PET-MAD-S 1.6 (machine-learned potential) run on CrMoTa4Ti4 (P-1, no. 2), -1.2% biaxial strain in the (001) plane finished: wavenumber of the lowest-lying optical phonon at the Brillouin zone centre (negative if imaginary) = 83.60 1/cm
TM run on AlCdGaSSe2Te (P1, no. 1) finished: average electron effective mass = 0.21 m₀